Computed values

| compound | space group | system | expt. | method | remark | E$_{surf}$ [J/m²] |
|---|---|---|---|---|---|---|
| Mo$_{2}$NbTi | #44 | (010) facet, 6.6 Å film | - | DFT (PBEsol) | - | 2.74 |
| zinc-blende BiGa | - | (110) facet, 11.2 Å film | - | LDA (VWN) | doubtful: it includes the strain energy of another functional's geometry | 0.50 |
| PtLaGe | #109 | (110) facet, 4.6 Å film | - | WC | doubtful: it includes the strain energy of another functional's geometry | 1.10 |
| MoC | #216 | (110) facet, 11.5 Å film | - | PET-MAD-S 1.6 (machine-learned potential) | - | 1.66 |
| SnGe4SeTe4 | R3m | (11-20) surface, 4.2 Å film | - | DFT (PBE) | doubtful: it includes the strain energy of another functional's geometry | 0.15 |
| Co$_{2}$P | #62 | (001) facet, 6.5 Å film | - | PET-OMat-S (machine-learned potential) | - | 1.82 |
| Sn$_{8}$CuAu | #21 | (010) facet, 11.7 Å film | - | MACE-MPA-0 (machine-learned potential) | - | 0.32 |
| AlInGaN$_{3}$ | #12 | (100) facet, 22.5 Å film | - | DFT (PBEsol) | - | 2.17 |
| W | Im-3m | (111) surface, 7.4 Å film | W (Im-3m): mean surface energy 2.8 J/m² (crystal-vapor) | DFT (PBE) | - | 3.72 |
| ZnBeO$_{2}$ | #122 | (110) facet, 4.6 Å film | - | SevenNet-0 (machine-learned potential) | - | 1.04 |
| A7 Sb | - | (11-20) facet, 19.5 Å film | - | PW91 | doubtful: it includes the strain energy of another functional's geometry | 0.38 |
| PdPtSi$_{2}$ | #26 | (010) facet, 18.2 Å film | - | DFT-LDA | doubtful: it includes the strain energy of another functional's geometry | 2.39 |